Relaxed structures from a DFT study of an O vacancy near the interface of amorphous HfO2 on monolayer WS2

They can include metastable forms and reference structures, such as a clean host or a free molecule. Learned potentials proposed many of the starting structures, and made any amorphous part.

A periodic cell (H8Hf46O95S32W16, charge +1, net moment 1 μB), relaxed in HSE06+D3(BJ):
197
Lattice="12.6808 0 0 0 10.9819 0 0 0 19.6542" pbc="T T T"
S 1.203 1.425 1.512
S 4.368 1.43 1.513
S 7.539 1.427 1.51
S 2.787 4.16 1.522
S 5.959 4.16 1.515
S 9.148 4.158 1.536
S 12.307 4.158 1.519
S 1.215 6.904 1.493
S 4.364 6.926 1.516
S 7.55 6.917 1.508
S 10.721 6.894 1.509
S 2.799 9.674 1.496
S 5.957 9.683 1.528
S 9.123 9.682 1.535
S 12.311 9.669 1.477
S 10.723 1.434 1.552
W 1.209 8.739 3.027
W 10.746 8.738 3.03
W 2.786 0.514 3.059
W 5.952 0.518 3.067
W 9.112 0.524 3.072
W 12.313 0.488 3.062
W 1.211 3.249 3.074
W 4.371 3.253 3.063
W 7.545 3.257 3.06
W 10.723 3.267 3.09
W 2.792 5.995 3.054
W 5.958 6.001 3.051
W 9.127 5.997 3.061
W 12.316 5.997 3.05
W 7.522 8.739 3.054
W 4.376 8.756 3.055
S 1.2 1.41 4.605
S 4.368 1.426 4.612
S 7.528 1.436 4.619
S 10.711 1.413 4.62
S 2.803 4.176 4.614
S 5.96 4.178 4.6
S 9.123 4.179 4.621
S 12.319 4.189 4.617
S 1.221 6.92 4.591
S 4.378 6.92 4.595
S 7.54 6.917 4.598
S 10.72 6.917 4.583
S 9.137 9.63 4.562
S 12.324 9.632 4.574
S 2.783 9.654 4.592
S 5.955 9.665 4.614
H 8.983 10.141 6.675
H 11.407 7.487 6.788
H 8.931 3.416 7.098
O 2.492 2.093 7.241
O 12.193 7.579 7.338
O 11.887 10.724 7.278
O 12.012 2.622 7.363
H 6.29 5.46 7.414
O 9.134 10.779 7.38
Hf 10.683 1.234 7.498
O 1.601 4.806 7.622
O 6.72 6.312 7.575
O 3.637 6.647 7.699
O 5.334 3.916 7.838
O 4.31 9.844 7.847
O 8.901 2.872 7.9
O 1.907 9.834 7.973
Hf 3.099 0.578 8.318
O 5.181 1.134 8.291
Hf 1.016 2.901 8.308
Hf 3.593 4.75 8.296
O 11.029 5.09 8.31
Hf 12.651 9.345 8.382
Hf 0.127 5.893 8.543
O 7.565 9.002 8.535
Hf 3.244 8.278 8.629
Hf 6.593 2.632 8.674
Hf 5.983 10.248 8.856
O 1.293 7.578 9.092
O 7.5 0.697 9.303
O 1.048 1.177 9.303
Hf 7.211 7.064 9.258
O 10.417 0.777 9.428
O 9.122 6.487 9.422
O 10.722 8.874 9.429
Hf 9.115 10.081 9.421
Hf 9.633 4.47 9.539
O 2.969 3.234 9.614
O 7.509 4.422 9.596
O 5.302 8.11 9.584
O 0.559 4.303 9.862
O 3.731 5.544 10.211
O 3.152 0.214 10.336
O 0.445 9.76 10.352
O 11.088 3.234 10.537
O 12.23 6.587 10.471
O 5.98 2.572 10.562
O 3.065 8.335 10.765
O 5.777 10.581 10.8
Hf 10.241 7.382 10.941
O 8.481 8.552 10.907
O 8.529 2.659 11.088
O 6.509 6.235 11.104
Hf 1.168 0.563 11.17
Hf 0.89 8.019 11.182
Hf 10.29 1.621 11.298
O 10.263 5.372 11.344
Hf 4.643 7.011 11.263
Hf 7.109 1.071 11.443
O 8.898 10.94 11.367
Hf 3.017 3.988 11.473
Hf 6.907 4.181 11.579
Hf 12.209 4.699 11.574
Hf 4.029 10.205 11.849
O 1.534 5.364 12.009
O 1.83 2.303 12.122
O 11.66 8.327 12.131
O 12.02 0.802 12.182
O 4.945 4.2 12.336
O 5.181 8.602 12.541
O 2.056 10.256 12.502
Hf 8.274 9.302 12.8
O 4.516 0.623 13.09
O 6.875 2.43 13.124
O 8.261 4.673 13.109
O 3.784 6.479 13.092
O 9.328 7.404 13.069
O 1.559 7.885 13.068
O 7.117 10.867 13.202
O 9.818 1.766 13.326
O 12.301 3.541 13.312
O 12.183 6.131 13.564
O 2.819 4.02 13.731
O 9.927 9.811 13.671
Hf 1.805 6.082 13.959
Hf 11.178 0.402 14.093
Hf 1.348 2.603 14.121
Hf 11.134 8.009 14.072
O 6.104 5.959 14.194
Hf 8.517 2.999 14.332
Hf 4.972 7.676 14.334
Hf 5.888 0.918 14.45
Hf 4.679 4.491 14.43
O 7.203 8.322 14.434
Hf 1.622 9.498 14.381
O 12.313 9.71 14.429
Hf 8.128 6.306 14.463
O 1.765 0.584 14.714
O 3.52 9.009 14.923
Hf 11.575 4.737 14.969
O 4.776 2.531 15.164
O 10.213 6.265 15.227
O 12.414 1.728 15.32
O 0.924 4.541 15.253
O 3.485 5.961 15.424
O 0.964 7.483 15.416
O 7.525 1.76 15.616
O 10.244 3.287 15.558
O 7.943 4.566 15.572
O 5.664 10.325 15.703
O 10.172 0.509 15.809
O 10.471 8.603 16.076
O 2.183 2.636 16.172
O 5.258 7.743 16.362
O 7.936 6.97 16.531
O 5.344 4.587 16.565
Hf 7.01 8.825 16.552
O 1.699 9.756 16.62
Hf 1.229 0.801 16.706
Hf 3.96 9.646 16.87
Hf 11.067 2.015 16.993
O 11.864 5.132 16.975
Hf 4.195 2.497 17.11
Hf 1.215 4.172 17.247
O 8.121 10.359 17.207
O 3.275 0.613 17.339
Hf 10.487 6.858 17.284
Hf 1.173 7.852 17.33
Hf 7.28 5.059 17.387
Hf 3.959 6.055 17.425
Hf 10.214 10.162 17.368
O 12.06 0.109 17.463
Hf 7.653 1.471 17.587
O 0.184 2.549 17.836
O 1.847 6.018 17.757
O 3.214 8.032 17.844
O 5.726 1.59 17.94
O 3.242 4.068 17.973
O 7.84 3.355 18.098
O 12.082 7.704 18.091
O 5.675 9.361 18.139
O 9.685 1.211 18.187
O 9.173 5.623 18.33
O 9.536 8.425 18.407
O 5.764 6.05 18.547
H 5.889 9.957 18.862
H 9.441 4.952 18.969
H 5.913 6.601 19.321
H 9.338 8.348 19.343

A periodic cell (H16Hf92O191S64W32, charge +2), relaxed in HSE06+D3(BJ):
395
Lattice="12.6809 10.9819 0 -12.6808 10.9819 0 0 0 19.6542" pbc="T T T"
S 1.247 1.386 1.525
S -3.497 4.122 1.541
S -0.332 4.125 1.529
S 2.827 4.123 1.54
S -5.098 6.88 1.52
S -1.918 6.859 1.517
S 1.255 6.867 1.514
S 4.402 6.884 1.532
S 7.585 6.877 1.511
S -9.838 9.631 1.52
S -6.686 9.629 1.544
S -3.522 9.646 1.542
S -0.332 9.63 1.499
S 2.838 9.634 1.518
S 5.993 9.635 1.54
S 9.175 9.642 1.525
S -8.272 12.368 1.53
S -5.1 12.365 1.524
S 1.247 12.364 1.537
S 4.405 12.371 1.535
S 7.578 12.37 1.52
S 10.766 12.378 1.548
S -6.684 15.103 1.522
S -3.496 15.096 1.533
S -0.329 15.098 1.532
S 2.825 15.102 1.55
S 5.993 15.109 1.529
S -1.915 17.843 1.501
S 1.255 17.85 1.515
S 4.4 17.87 1.549
S -0.322 20.612 1.496
S -1.918 12.372 1.555
W -1.911 8.7 3.046
W -1.906 19.682 3.039
W -0.331 0.46 3.075
W -1.913 3.225 3.095
W 1.246 3.211 3.091
W -6.681 5.962 3.076
W -3.512 5.963 3.07
W -0.329 5.959 3.07
W 2.833 5.958 3.079
W 6.001 5.961 3.064
W -8.267 8.714 3.089
W -5.107 8.703 3.076
W 1.251 8.701 3.054
W 4.414 8.71 3.079
W 7.579 8.703 3.062
W -0.332 11.439 3.083
W -9.854 11.454 3.082
W -6.686 11.455 3.085
W -3.521 11.46 3.087
W 2.827 11.453 3.089
W 5.995 11.457 3.083
W 9.164 11.461 3.074
W -8.264 14.195 3.082
W -5.098 14.198 3.071
W -1.915 14.205 3.097
W 1.246 14.189 3.1
W 4.416 14.195 3.09
W 7.582 14.199 3.072
W -3.511 16.943 3.057
W -0.331 16.94 3.066
W 2.829 16.94 3.086
W 1.253 19.685 3.055
S 1.235 1.372 4.628
S -3.515 4.139 4.63
S -0.328 4.148 4.636
S 2.841 4.132 4.636
S -5.095 6.878 4.622
S -1.926 6.878 4.604
S 1.256 6.88 4.62
S 4.424 6.875 4.623
S 7.587 6.878 4.609
S -9.86 9.619 4.628
S -6.679 9.624 4.643
S -3.502 9.595 4.588
S -0.327 9.593 4.597
S 2.824 9.611 4.625
S 6.005 9.618 4.631
S 9.181 9.597 4.577
S -8.27 12.368 4.636
S -5.108 12.377 4.635
S -1.932 12.359 4.636
S 1.236 12.35 4.639
S 4.414 12.365 4.641
S 7.578 12.373 4.63
S 10.749 12.359 4.63
S -6.676 15.121 4.62
S -3.517 15.126 4.626
S -0.332 15.131 4.638
S 2.839 15.114 4.645
S 6.006 15.118 4.627
S -1.93 17.859 4.593
S 1.249 17.862 4.622
S 4.419 17.858 4.632
S -0.328 20.579 4.593
H -3.661 10.073 6.709
H 9.017 10.147 6.695
H -1.341 7.457 6.916
H -1.396 18.418 6.926
H -3.691 3.417 7.14
H -3.698 14.362 7.14
O -10.187 13.008 7.22
O -0.622 2.594 7.335
O -0.791 10.668 7.279
O 11.886 10.68 7.274
O 2.486 13.048 7.257
O -0.494 7.545 7.363
O -3.538 10.741 7.387
O 9.147 10.811 7.376
O -0.654 13.55 7.364
H 6.282 16.413 7.435
O -0.542 18.506 7.358
Hf -1.986 12.167 7.549
H -6.363 16.412 7.471
O 1.624 4.783 7.62
O -5.938 6.275 7.554
O 6.72 6.303 7.592
Hf 10.726 12.2 7.559
O 1.582 15.748 7.639
O 3.646 6.647 7.687
O 3.628 17.582 7.677
O -8.374 9.79 7.838
O -7.339 14.866 7.825
O 5.326 14.879 7.836
O 4.313 9.83 7.854
O -3.756 13.776 7.908
O 8.943 13.837 7.928
O -10.779 9.786 7.962
O 1.913 9.806 7.987
Hf 1.056 2.871 8.313
Hf 3.617 4.75 8.304
O -1.636 5.044 8.339
Hf -9.579 11.505 8.32
Hf 3.096 11.536 8.346
O -7.498 12.059 8.271
O 5.176 12.109 8.299
Hf 3.58 15.695 8.316
O -1.685 16.006 8.338
Hf -0.02 9.313 8.423
Hf 1.012 13.846 8.352
Hf -0.035 20.279 8.392
O -5.108 8.946 8.54
O 7.562 9.013 8.503
Hf 0.141 5.856 8.567
Hf -9.441 8.226 8.627
Hf 0.096 16.817 8.574
Hf 3.258 8.259 8.659
Hf -6.089 13.562 8.67
Hf 6.592 13.605 8.696
Hf -6.699 10.189 8.861
Hf 5.983 10.25 8.87
O 1.303 7.55 9.102
O 1.281 18.515 9.069
O 1.046 1.143 9.296
Hf -5.466 7.001 9.268
Hf 7.207 7.086 9.274
O -5.18 11.624 9.294
O 7.503 11.689 9.29
O 1.058 12.114 9.331
O -3.545 6.454 9.435
O -1.954 8.835 9.441
Hf -3.571 10.027 9.441
Hf 9.111 10.08 9.424
O -1.978 19.831 9.417
O -2.234 11.69 9.454
O 10.461 11.728 9.463
O -3.585 17.416 9.452
O 2.985 3.212 9.588
Hf -3.045 4.435 9.578
O -7.378 8.059 9.571
O 5.303 8.11 9.604
O 2.954 14.186 9.634
O -5.177 15.332 9.584
Hf -3.061 15.393 9.606
O 7.503 15.409 9.6
O 0.594 4.275 9.88
O 0.533 15.244 9.888
O 3.723 5.537 10.205
O 3.732 16.499 10.212
O -9.536 11.163 10.333
O 0.463 9.727 10.383
O 3.179 11.167 10.353
O 0.427 20.704 10.35
O -0.45 6.557 10.479
O -6.719 13.498 10.543
O -0.467 17.534 10.475
O -1.567 3.202 10.554
O 5.981 13.553 10.573
O -1.585 14.175 10.601
O 3.058 19.278 10.747
O 3.072 8.299 10.793
O -6.916 10.54 10.792
O 5.809 10.582 10.812
O -4.195 8.511 10.923
O 8.457 8.553 10.865
Hf -2.457 18.334 10.935
Hf -2.436 7.351 10.97
O -6.176 6.22 11.122
O 6.502 6.204 11.084
O -4.137 13.59 11.062
O 8.556 13.654 11.084
Hf 0.896 7.977 11.21
Hf -11.519 11.512 11.172
Hf 1.188 11.518 11.216
Hf 0.886 18.953 11.176
Hf -8.048 6.989 11.276
Hf 4.639 6.978 11.304
O 8.89 10.947 11.344
Hf -2.374 12.54 11.325
Hf 10.304 12.586 11.341
O -2.411 5.34 11.373
O -3.782 10.891 11.368
Hf -5.573 12.012 11.435
O -2.408 16.329 11.376
Hf 2.99 3.969 11.462
Hf 7.119 12.061 11.459
Hf 3.006 14.955 11.503
Hf -0.459 4.677 11.59
Hf -5.808 15.113 11.563
Hf 6.903 15.164 11.607
Hf -0.474 15.645 11.643
Hf -8.664 10.19 11.869
Hf 4.064 10.187 11.873
O 1.542 5.379 12.011
O 1.527 16.332 11.998
O 1.81 2.289 12.101
O -1.021 8.301 12.137
O 1.832 13.271 12.148
O -1.032 19.246 12.148
O -0.647 0.766 12.215
O -0.632 11.761 12.212
O -7.765 15.182 12.314
O 4.946 15.185 12.353
O -7.515 8.581 12.536
O 5.244 8.591 12.522
O -10.641 10.227 12.489
O 2.099 10.233 12.52
Hf -4.385 9.287 12.819
Hf 8.264 9.29 12.775
O -4.452 15.617 13.049
O -3.387 18.368 12.99
O 1.548 18.838 13.031
O -4.435 4.701 13.133
O 3.796 6.506 13.143
O -3.349 7.392 13.099
O 1.551 7.874 13.092
O -8.169 11.624 13.055
O 4.567 11.593 13.096
O -5.815 13.381 13.079
O 6.903 13.423 13.115
O 3.778 17.454 13.111
O -5.575 10.833 13.183
O 7.159 10.881 13.214
O -0.382 3.537 13.312
O -2.868 12.655 13.309
O 9.833 12.728 13.356
O -0.349 14.552 13.403
O 9.953 9.822 13.544
O -0.494 6.128 13.587
O 2.817 3.999 13.71
O -2.738 9.793 13.711
O 2.82 14.997 13.739
O -0.463 17.128 13.675
Hf 1.834 6.073 13.982
Hf 1.793 17.033 13.991
Hf 1.338 2.58 14.119
Hf -1.534 8.001 14.096
Hf 11.186 11.328 14.12
Hf -1.62 18.912 14.051
O 6.069 5.928 14.184
O -6.59 5.968 14.241
Hf -1.479 11.376 14.154
Hf 1.361 13.579 14.172
Hf -7.737 7.677 14.339
Hf -4.125 13.955 14.306
Hf 8.539 14.015 14.34
Hf 4.668 4.466 14.439
Hf 5.078 7.712 14.354
O -5.501 8.334 14.438
O 7.231 8.291 14.405
Hf 1.662 9.483 14.406
O -0.333 9.689 14.427
Hf -6.791 11.893 14.425
Hf -4.583 17.228 14.388
Hf 1.592 20.416 14.378
Hf -4.563 6.336 14.514
Hf 5.93 11.893 14.474
Hf 4.685 15.46 14.46
O -0.441 20.559 14.572
O -10.986 11.524 14.69
O 1.799 11.533 14.713
O 3.58 8.987 14.911
O -9.146 9.1 14.852
Hf -1.099 4.736 14.983
O -2.641 17.154 15.13
O 0.935 4.52 15.246
O -7.894 13.488 15.17
O 4.819 13.502 15.172
Hf -1.09 15.749 15.185
O -0.261 1.769 15.328
O -2.468 6.267 15.27
O -0.206 12.683 15.383
O 0.967 15.539 15.359
O 1.341 18.516 15.382
O 3.475 5.873 15.478
O 1.03 7.438 15.452
O -2.45 14.221 15.462
O -4.813 15.476 15.515
O 3.493 16.888 15.45
O -2.443 3.301 15.566
O -4.742 4.599 15.607
O -5.129 12.697 15.567
O 7.535 12.811 15.617
O -7.025 10.344 15.681
O 5.749 10.31 15.701
O -2.501 11.502 15.835
O 10.217 11.493 15.836
O 9.866 8.706 15.912
O 2.216 2.599 16.147
O -2.092 8.581 16.121
O 2.275 13.577 16.16
O -7.531 7.796 16.391
O 5.38 7.778 16.365
O 7.931 6.87 16.485
Hf -5.777 8.905 16.544
O -0.693 17.494 16.478
O -4.846 7.038 16.564
Hf 7.207 8.846 16.589
O -11.081 9.714 16.628
O 1.801 9.687 16.649
O -7.32 15.521 16.589
O 5.325 15.53 16.609
Hf -11.458 11.75 16.692
Hf 1.34 11.705 16.752
Hf -8.874 9.532 16.863
Hf 4.078 9.584 16.86
Hf -1.575 2.039 17.016
O -0.787 5.11 16.987
Hf -1.436 13.048 17.051
Hf -8.457 13.385 17.116
Hf 4.257 13.486 17.129
Hf -2.511 18.071 17.121
Hf 1.267 4.138 17.229
O 8.114 10.539 17.196
O -0.84 15.033 17.172
Hf 0.818 18.712 17.248
Hf -2.091 6.867 17.326
O -4.559 10.306 17.307
O 3.401 11.544 17.324
Hf 1.233 14.966 17.33
Hf -5.388 15.987 17.346
Hf -5.456 5.122 17.394
Hf 4 5.967 17.449
Hf 1.271 7.802 17.357
Hf -2.409 10.186 17.375
Hf 10.251 10.156 17.384
O -9.423 11.541 17.351
Hf 3.806 17.016 17.45
O -0.565 10.992 17.454
O 12.07 11.186 17.477
Hf -4.928 12.441 17.529
Hf 7.707 12.545 17.588
O 1.908 5.955 17.832
O 1.641 16.913 17.84
O 2.996 18.928 17.817
O 0.225 2.576 17.875
O 3.321 7.961 17.858
O -6.88 12.496 17.924
O -1.097 19.477 17.913
O 3.288 3.975 18.002
O 5.785 12.594 17.997
O 0.546 13.165 18.022
O 3.266 15.025 18.047
O -7.142 9.488 18.146
O -4.817 14.311 18.114
O -0.474 7.621 18.161
O 5.803 9.37 18.156
O -2.921 12.216 18.192
O 9.722 12.255 18.227
O 7.839 14.444 18.169
O -3.456 16.583 18.247
O -3.514 5.704 18.326
O 8.935 8.48 18.264
O -7.03 6.102 18.546
O -2.925 8.45 18.519
H -6.962 10.368 18.503
O 5.814 6.026 18.563
H 6.033 10.155 18.659
H -3.047 15.845 18.705
H -3.264 4.943 18.86
H 5.998 6.763 19.148
H -3.648 8.319 19.128
H -6.895 6.783 19.209
H 8.763 8.381 19.202

A periodic cell (H16Hf92O191S64W32), relaxed in HSE06+D3(BJ):
395
Lattice="12.6809 10.9819 0 -12.6808 10.9819 0 0 0 19.6542" pbc="T T T"
S 1.276 1.414 1.488
S -3.469 4.14 1.521
S -0.295 4.136 1.499
S 2.859 4.146 1.525
S -5.069 6.897 1.505
S -1.886 6.886 1.491
S 1.286 6.898 1.503
S 4.434 6.912 1.536
S 7.612 6.899 1.507
S -9.806 9.654 1.507
S -6.651 9.653 1.532
S -3.474 9.664 1.527
S -0.289 9.658 1.494
S 2.875 9.659 1.519
S 6.025 9.654 1.539
S 9.2 9.666 1.53
S -8.24 12.391 1.516
S -5.068 12.39 1.512
S -1.881 12.398 1.545
S 1.282 12.39 1.534
S 4.438 12.393 1.534
S 7.608 12.388 1.515
S 10.797 12.398 1.53
S -6.653 15.131 1.515
S -3.464 15.122 1.527
S -0.296 15.123 1.527
S 2.859 15.127 1.548
S 6.024 15.128 1.523
S -1.885 17.867 1.498
S 1.287 17.874 1.51
S 4.433 17.891 1.538
S -0.292 20.633 1.485
W -3.479 5.983 3.049
W -1.871 8.722 3.035
W -1.874 19.707 3.035
W 1.286 19.711 3.047
W -0.289 0.489 3.059
W -1.878 3.247 3.075
W 1.277 3.223 3.07
W -6.649 5.985 3.067
W -0.297 5.976 3.051
W 2.859 5.981 3.071
W 6.031 5.983 3.064
W -8.231 8.737 3.077
W -5.07 8.723 3.059
W 1.285 8.726 3.052
W 4.446 8.734 3.083
W 7.609 8.723 3.063
W -9.834 11.484 3.068
W -6.651 11.477 3.074
W -3.486 11.484 3.071
W -0.299 11.465 3.079
W 2.859 11.477 3.089
W 6.028 11.478 3.083
W 9.195 11.486 3.071
W -8.234 14.217 3.071
W -5.066 14.221 3.062
W -1.883 14.229 3.091
W 1.278 14.214 3.098
W 4.45 14.219 3.087
W 7.616 14.219 3.064
W -3.481 16.966 3.054
W -0.298 16.964 3.062
W 2.863 16.965 3.081
S 1.266 1.398 4.623
S -3.477 4.163 4.614
S -0.294 4.165 4.619
S 2.866 4.15 4.624
S -5.057 6.899 4.608
S -1.893 6.894 4.584
S 1.279 6.898 4.61
S 4.45 6.894 4.621
S 7.618 6.898 4.61
S -9.825 9.648 4.614
S -6.641 9.645 4.628
S -3.466 9.617 4.572
S -0.294 9.617 4.593
S 2.854 9.636 4.627
S 6.038 9.641 4.635
S 9.214 9.621 4.573
S -8.242 12.387 4.622
S -5.074 12.397 4.623
S -1.903 12.382 4.628
S 1.266 12.375 4.636
S 4.447 12.39 4.641
S 7.613 12.398 4.627
S 10.788 12.383 4.617
S -6.648 15.139 4.614
S -3.486 15.147 4.62
S 2.873 15.14 4.643
S 6.043 15.143 4.621
S -0.302 15.155 4.634
S -1.898 17.884 4.589
S 1.281 17.89 4.616
S 4.455 17.885 4.624
S -0.293 20.61 4.583
H -3.662 10.115 6.691
H 9.016 10.111 6.693
H -1.4 7.433 6.942
H -1.404 18.42 6.948
H -3.684 3.407 7.157
O -10.203 13.023 7.248
O 2.475 13.017 7.242
H -3.683 14.392 7.159
O -0.806 10.661 7.279
O 11.877 10.661 7.281
O -0.641 2.576 7.363
O -0.545 7.518 7.37
O -3.547 10.784 7.369
O 9.133 10.78 7.371
O -0.639 13.557 7.352
O -0.546 18.502 7.372
H -6.396 16.414 7.458
H 6.289 16.413 7.461
O 1.585 4.767 7.643
O -5.963 6.293 7.575
O 6.718 6.292 7.572
Hf -1.974 12.181 7.56
Hf 10.706 12.179 7.557
O 1.586 15.75 7.637
O 3.623 6.617 7.673
O 3.625 17.602 7.669
O -8.388 9.8 7.843
O 4.29 9.8 7.842
O -7.366 14.869 7.825
O 5.316 14.867 7.822
O -3.748 13.802 7.923
O 8.933 13.798 7.921
O -10.788 9.782 7.977
O 1.889 9.782 7.976
Hf 3.583 4.729 8.316
Hf -9.601 11.507 8.337
Hf 3.079 11.507 8.337
O -7.524 12.08 8.28
O 5.156 12.076 8.281
Hf 1.029 13.842 8.35
Hf 3.584 15.714 8.309
Hf 1.029 2.86 8.354
O -1.688 5.012 8.358
Hf -0.045 9.291 8.417
O -1.687 15.993 8.355
Hf -0.041 20.274 8.419
O -5.134 8.983 8.504
O 7.548 8.979 8.508
Hf 0.091 5.827 8.587
Hf -9.443 8.23 8.649
Hf 3.233 8.231 8.646
Hf 0.091 16.809 8.584
Hf -6.106 13.58 8.684
Hf 6.573 13.576 8.682
Hf -6.718 10.22 8.865
Hf 5.961 10.214 8.866
O 1.274 7.526 9.081
O 1.278 18.506 9.08
O 1.047 1.121 9.319
Hf 7.192 7.045 9.277
Hf -5.491 7.054 9.277
O -5.198 11.66 9.272
O 7.481 11.656 9.275
O 1.042 12.106 9.318
O -1.99 8.838 9.424
Hf -3.593 10.057 9.423
Hf 9.088 10.054 9.424
O -1.988 19.823 9.428
O -3.591 6.426 9.456
O -2.234 11.702 9.457
O 10.443 11.704 9.455
O -3.587 17.412 9.455
O 2.951 3.211 9.619
Hf -3.077 4.405 9.623
O -7.395 8.083 9.59
O 5.286 8.084 9.586
O 2.953 14.191 9.607
O -5.203 15.366 9.59
Hf -3.077 15.39 9.623
O 7.48 15.355 9.588
O 0.543 4.257 9.905
O 0.545 15.239 9.9
O 3.707 5.533 10.206
O 3.71 16.514 10.199
O -9.52 11.158 10.344
O 3.155 11.159 10.344
O 0.429 9.712 10.372
O 0.435 20.693 10.373
O -0.484 6.544 10.478
O -0.486 17.527 10.471
O -1.588 3.19 10.613
O -6.737 13.522 10.551
O 5.943 13.519 10.551
O -1.589 14.175 10.605
O 3.047 8.29 10.767
O -6.9 10.564 10.8
O 5.776 10.557 10.8
O 3.052 19.266 10.772
O -4.238 8.535 10.872
O 8.444 8.534 10.877
Hf -2.472 7.347 10.952
Hf -2.469 18.331 10.957
O -6.197 6.213 11.097
O 6.48 6.213 11.1
O -4.142 13.622 11.054
O 8.541 13.618 11.06
Hf 0.874 7.955 11.196
Hf -11.508 11.507 11.209
Hf 1.164 11.508 11.208
Hf 0.873 18.932 11.195
Hf 4.611 6.983 11.306
O -3.818 10.922 11.333
O 8.864 10.921 11.336
Hf -2.388 12.548 11.341
Hf 10.291 12.545 11.342
Hf 4.612 17.956 11.312
O -2.423 5.342 11.393
O -2.423 16.325 11.393
Hf 2.965 3.982 11.494
Hf -5.589 12.046 11.454
Hf 7.089 12.04 11.45
Hf 2.965 14.96 11.483
Hf -5.832 15.137 11.588
Hf 6.851 15.136 11.582
Hf -0.484 15.649 11.65
Hf -0.486 4.665 11.652
Hf -8.643 10.191 11.882
Hf 4.029 10.193 11.884
O 1.51 5.388 12.001
O 1.519 16.372 11.989
O 1.797 2.296 12.129
O -1.045 8.258 12.142
O 1.803 13.275 12.122
O -1.042 19.239 12.147
O -0.644 0.761 12.207
O -0.645 11.753 12.214
O -7.783 15.197 12.332
O 4.901 15.213 12.322
O -7.459 8.594 12.511
O 5.201 8.593 12.522
O -10.61 10.228 12.504
O 2.063 10.23 12.506
Hf -4.417 9.296 12.783
Hf 8.267 9.291 12.786
O -3.399 7.397 13.014
O -3.398 18.377 13.017
O 1.532 18.848 13.045
O -4.48 4.681 13.065
O 3.763 6.52 13.137
O 1.525 7.871 13.053
O -8.127 11.615 13.068
O 4.555 11.618 13.064
O -5.816 13.411 13.078
O 6.87 13.41 13.076
O -4.481 15.662 13.067
O -5.548 10.869 13.203
O 7.135 10.866 13.2
O 3.78 17.51 13.161
O -2.872 12.683 13.322
O 9.826 12.683 13.332
O -0.354 3.597 13.408
O -0.362 14.566 13.388
O -2.728 9.835 13.544
O 9.962 9.825 13.542
O 2.799 4.017 13.728
O -0.477 6.162 13.716
O 2.804 14.998 13.71
O -0.473 17.138 13.687
Hf 1.797 6.068 14.007
Hf 1.803 17.041 14.004
Hf -1.626 7.963 14.066
Hf 11.202 11.33 14.137
Hf -1.618 18.924 14.078
Hf 1.332 2.595 14.17
O 6.041 5.949 14.209
O -6.632 5.955 14.225
Hf -1.495 11.356 14.155
Hf 1.339 13.577 14.163
Hf -4.13 14.007 14.313
Hf 8.55 14.005 14.302
Hf -4.599 6.29 14.433
Hf -7.639 7.738 14.353
Hf 5.009 7.715 14.355
O -5.48 8.313 14.418
O 7.186 8.312 14.414
Hf 1.607 9.444 14.407
Hf -4.608 17.274 14.428
Hf 1.625 20.413 14.398
Hf 4.659 4.467 14.477
O -0.423 9.603 14.54
Hf -6.77 11.883 14.471
Hf 5.913 11.881 14.465
Hf 4.66 15.454 14.47
O -0.407 20.567 14.551
O -10.956 11.516 14.682
O 1.723 11.516 14.691
O -9.103 9.09 14.854
O 3.555 9.075 14.864
Hf -1.076 4.797 15.226
O -2.641 6.203 15.172
O -7.895 13.479 15.188
O 4.81 13.488 15.165
Hf -1.095 15.768 15.2
O -2.656 17.173 15.163
O 0.961 15.534 15.343
O -0.228 1.743 15.359
O 0.976 4.563 15.371
O 1.304 7.524 15.402
O -0.223 12.74 15.365
O 1.372 18.505 15.39
O -2.469 3.303 15.483
O -4.83 4.539 15.54
O 3.472 5.875 15.475
O -2.474 14.261 15.476
O -4.833 15.531 15.544
O 3.459 16.809 15.496
O -5.148 12.783 15.568
O 7.551 12.767 15.563
O -6.957 10.301 15.686
O 5.705 10.305 15.684
O -2.48 11.525 15.833
O 10.224 11.49 15.829
O -2.685 8.707 15.902
O 9.995 8.707 15.905
O 2.283 13.567 16.128
O 2.237 2.575 16.172
O -7.423 7.803 16.384
O 5.242 7.796 16.386
O -4.808 6.944 16.513
O 7.872 6.96 16.515
O -0.665 17.494 16.485
O -0.674 6.421 16.592
Hf -5.604 8.903 16.608
Hf 7.061 8.903 16.585
O -7.36 15.522 16.603
O 5.315 15.492 16.62
O -11.017 9.657 16.656
O 1.657 9.666 16.66
Hf -11.381 11.693 16.705
Hf 1.3 11.7 16.735
Hf -8.772 9.495 16.864
Hf 3.897 9.507 16.867
Hf -1.507 2.069 17.011
Hf -1.438 13.068 17.057
Hf -8.438 13.406 17.146
Hf 4.248 13.43 17.122
Hf -2.466 18.106 17.143
O -0.755 3.955 17.241
Hf -2.478 7.118 17.155
O -4.583 10.516 17.182
O 8.105 10.489 17.169
O -0.827 15.05 17.179
Hf 1.273 3.991 17.333
Hf 0.856 7.708 17.288
O -9.325 11.498 17.309
O 3.351 11.51 17.324
Hf 1.249 14.958 17.313
Hf 0.869 18.695 17.268
Hf -5.451 5.063 17.357
Hf -2.395 10.184 17.37
Hf 10.307 10.18 17.391
O -0.594 11.116 17.433
Hf -5.452 16.063 17.359
Hf 3.847 5.998 17.459
O 12.125 11.208 17.5
Hf -4.916 12.536 17.535
Hf 7.749 12.507 17.532
Hf 3.83 16.956 17.471
O 3.07 7.915 17.824
O 3.084 18.884 17.822
O 1.692 5.909 17.888
O -1.026 8.469 17.943
O 5.811 12.538 17.949
O 1.672 16.887 17.878
O -0.998 19.477 17.933
O 3.3 4 18.049
O -6.861 12.543 17.959
O 0.575 13.19 18.032
O 7.855 14.396 18.139
O 3.276 14.966 18.066
O 5.654 9.444 18.155
O -7.021 9.454 18.159
O 9.741 12.206 18.214
O -2.922 12.259 18.209
O -4.847 14.419 18.161
O -3.483 16.643 18.244
O -3.49 5.649 18.251
O -3.655 8.523 18.299
O 9.085 8.529 18.324
O -6.988 6.069 18.544
O 5.695 6.088 18.548
H -6.843 10.33 18.522
H 5.833 10.311 18.536
H -3.123 4.88 18.693
H -3.11 15.86 18.655
H -6.824 6.82 19.118
H 5.859 6.85 19.108
H -3.758 8.417 19.245
H 9.015 8.403 19.271
